At the r2SCAN meta-GGA level, Sr4PbSeI2 (space group P2/m) shows a ⟨d⟩ from the Sr site to its 6 NNs of 3.398 Å.